Crystal & Symmetry & System & Method & Remark & Result \\
\hline
Hf$_4$AuSnN$_2$ & P$\bar{6}$m2 & (11$\bar{2}$0) surface, 4.8 Å thick & SevenNet-l3i5 (machine-learned potential) & - & surface energy per unit area 1.23 J m-2 \\
SrCuO$_2$ & - & (100)-oriented slab, approx. thickness 9 Å, Zn instead of the outermost Cu & r2SCAN & doubtful: the cells may be in different spin or electronic states, so their differences needn't come from the stated change & WF 2.98 eV \\
ZrPtPd$_2$ & Cmcm & - & PET-MAD-S 1.6 (machine-learned potential) & - & lowest zone-centre optic mode frequency (negative when imaginary) 86.74 1/cm \\
Zr$_4$N & - & (110)-oriented slab, approx. thickness 11 Å, Ti instead of the outermost Zr & HSE06 & - & calculated E$_{gap}$ 0.00 eV \\
Cu3Au-type PdCu$_3$ & - & tin atom occupying a palladium lattice site, site fraction 1/8 & PET-MAD-S 1.6 (machine-learned potential) & - & substitution energy E$_{sub}$ 0.65 eV \\
AuCoF$_6$ & P$\bar{1}$ & 2D slab, 2 layers thick & r2SCAN+rVV10 & - & cleavage energy 0.41 J m-2 \\
TlHgCl$_3$ & Pnma & (010) surface, 8.6 Å thick & PBEsol & - & surface energy per unit area 0.13 J m-2 \\
Si$_2$SSe$_3$ & Cm & antimony atom occupying a silicon lattice site, dopant: Sb, 12.5% & r2SCAN+D3(BJ)-ATM & doubtful: the k-mesh, or the interpolation on it, may be too coarse & total magnetic moment per cell 0.333 μB; maximum site-projected spin moment 0.081 μB \\
Sc$_3$As$_2$S & Immm & (001) surface, 11.3 Å thick & PET-MAD-S 1.6 (machine-learned potential) & - & surface energy per unit area 1.55 J m-2 \\
WMoSe$_2$Te$_2$ & Pmm2 & neutral missing tellurium atom (next to 3 Mo), 24-atom supercell, referenced to the pure elements & r2SCAN+rVV10 & - & formation energy E$_f$ 2.94 eV \\
TaNb$_2$WMo$_4$ & P2/m & - & HSE06 & - & E$_{form}$ -0.09 eV/atom \\
Pb$_2$Mg$_2$As$_2$O$_8$ClF & C2 & - & HSE06 & - & density 5.633 g/cm³; mean nearest-neighbour distance 1.881 Å; a-axis lattice constant 6.987 Å; b 9.437 Å; c-axis lattice parameter 7.878 Å; β (conventional cell) 115.5 ° \\
ScGa & Cmcm & (100) surface, 11.9 Å thick & PBEsol & - & surface energy per unit area 1.64 J m-2 \\
NbPd14Ag & P4/mmm & neutral Nb-on-Pd antisite (site 5 of 5), 32-atom cell, from the pure elements & BEEF-vdW & doubtful: it includes the strain energy of another functional's geometry & formation energy E$_f$ -1.26 eV \\
CoPt$_4$Ni$_4$ & I4/mmm & - & r2SCAN & - & a-axis lattice constant 7.969 Å; c-axis lattice parameter 3.688 Å \\
La$_3$RuIn & P6$_3$/mmc & (10$\bar{1}$0) surface, 13.0 Å thick & HSEsol & doubtful: it includes the strain energy of another functional's geometry & surface energy per unit area 0.67 J m-2 \\
ZrBrCl & - & neutral antisite bromine on the chlorine sublattice in a sheet, supercell of 36 atoms & LDA & doubtful & ionization potential (IP) 4.24 eV \\
NbWS2Te2 & Cm & sheet, 2 layers & HSE06+D3(BJ) & - & electronic DOS in a window of about ±0.2 eV centered on the Fermi energy 0.468 states/eV per atom \\
NiV$_2$Se$_6$ & C2/m & 2D slab, 1 monolayer & r2SCAN+D3(BJ) & - & cleavage energy 0.48 J m-2 \\
InGaAsSb & Pmm2 & neutral missing arsenic atom (site 1 of 3), 24-atom supercell, referenced to the pure elements & HSE06 & doubtful: it includes the strain energy of another functional's geometry & formation energy E$_f$ 2.61 eV \\
TiCuAl2 & P1 & neutral Cu vacancy, 36-atom cell & r2SCAN & - & electronic DOS in a window of about ±0.4 eV centered on the Fermi energy 0.635 states/eV per atom \\
MnCr$_2$TeO$_8$ & Cmmm & - & r2SCAN & not the ground state & volume 10.1 Å3/atom \\
SrPdSb & P$\bar{6}$m2 & (11$\bar{2}$0) surface, 11.3 Å thick & HISS+SOC & - & WF 4.02 eV \\
NpOs$_2$Si$_2$ & I4/mmm & (100) surface, 6.2 Å thick & PBEsol & - & electronic DOS in a window of about ±0.2 eV centered on the Fermi energy 2.095 states/eV per atom; spin polarization near the Fermi level 68.93 %; maximum site-projected spin moment 3.597 μB \\
Ca$_4$Cu$_3$Zn & Pmm2 & - & HSE06 & - & electronic DOS in a window of about ±0.4 eV centered on the Fermi energy 0.491 states/eV per atom \\
RuPt$_5$ & P4/mmm & - & HSEsol & - & calculated E$_{gap}$ 0.00 eV \\
Cr3Si-type V$_3$Ni & - & antimony atom occupying a nickel lattice site, dopant: Sb, 25% & TASK & - & electronic DOS in a window of about ±0.4 eV centered on the Fermi energy 1.295 states/eV per atom \\
2H-niobium diselenide & - & gallium atom occupying a niobium lattice site, site fraction 1/8 & r2SCAN & - & electronic DOS in a window of about ±0.4 eV centered on the Fermi energy 0.451 states/eV per atom \\
Ga$_3$AlN$_2$As$_2$ & Cm & (010) surface, 5.3 Å thick & PBEsol & - & calculated E$_{gap}$ 0.67 eV \\
AsP$_3$ & Cm & 2D slab, 1 monolayer & MVS & doubtful & electron affinity (EA) 4.25 eV \\
TlHgGaF$_6$ & P312 & - & PBEsol & - & E$_{form}$ -2.05 eV/atom \\
CsRbSc$_2$S$_4$ & Pm & - & MACE-MPA-0 (machine-learned potential) & - & volume 25.7 Å3/atom \\